First-principles data

compound; space group; theory; result
Br3 Cl1 K1 Na2 Tl1; Pm; DFT-HSE06; "avg. distance from Cl to its 6 NNs 3.093 Å; avg. distance from Br to its 6 NNs 3.167 Å"
Fr6H2BrCl3; Cm; DFT-r2SCAN; "avg. distance from Cl to its 6 NNs 3.569 Å; avg. distance from Br to its 6 NNs 3.664 Å"
KNa2TlCl4; P2/m; DFT-HSE06; avg. distance from Cl to its 6 NNs 3.030 Å
Cl1 Cs1 I4 Rb4; Immm; DFT-HSE06; avg. distance from Cl to its 6 NNs 3.558 Å
Br2 Cl1 Cs3 H3 Rb3; Cm; DFT-r2SCAN; "avg. distance from Cl to its 6 NNs 3.396 Å; avg. distance from Br to its 6 NNs 3.487 Å"